| Formula | System | Functional | Remark | Result |
|---|---|---|---|---|
| CH3OH* dissociation to CH3* + OH* on Ru(0001) with 1.9 chd/nm² preadsorbed | 1.59 nm² cell, chd: 1,3-cyclohexadiene | r2SCAN+rVV10//rev-vdW-DF2 | the same calculation in rev-vdW-DF2 missed its lab check on clean surfaces' barriers; a structure isn't fully relaxed; the clean surface's cell may differ in width | ΔΔE_TS (covered − clean, each vs. gas phase) -0.20 eV |
| bare β-Si3N4(0001) | surface Si atom (bonded to 3 N, and to Cl of the adsorbate; 0.3 Å below the adsorbate-free surface's top heavy atom; one of 2 alike) beside intact adsorbed SiHCl3, coverage 0.67 per nm² | r2SCAN+rVV10 | the surface is metastable, as it has a lower form; at best metastable, as a reacted form is lower | smallest bond length d(Si–N) 1.61 angstrom; Si-N bond length (max) 1.77 angstrom; Si–Cl bond length to the adsorbate 2.24 angstrom |